When ScGaO3(100) (No. 12) (sites: 1) is calculated with the study of adsorption in the RPA (on RPBE's orbitals and r2SCAN's structures), the F adsorption energy (RPA) is 2.18 eV. When Fe7Au2Al(001) (No. 51) (sites: 1) is calculated with RPA, on RPBE's structures, the F adsorption energy (RPA) is 0.85 eV.